First-principles data

## beryllium copper gallium telluride (BeCuGaTe3) (space group Cm)
hybrid DFT (HSE06) results
density ρ: 5.640 g cm⁻³
average nearest-neighbor distance ⟨dNN⟩: 2.489 Å
unit cell dimension a: 13.82 Å
b: 4.173 Å
c: 5.933 Å
conventional unit-cell parameter β: 115.3 deg

## Mg2Y2LuIn intermetallic (space group P-3m1)
DFT (r2SCAN) results
density ρ: 5.428 g cm⁻³
average nearest-neighbor distance ⟨dNN⟩: 3.168 Å
unit cell dimension a: 5.299 Å
c: 6.494 Å
avg. distance from Y to its 8 NNs: 3.255 Å
avg. distance from Lu to its 8 NNs: 3.228 Å